Calculated properties

We ran DFT (PBEsol) on hexagonal Lu3NiAl3Ge2 [P-62m] (constrained to the Y3NiAl3Ge2 lattice) and found that its N(E) within ~0.2 eV of EF is 0.470 states/eV per atom.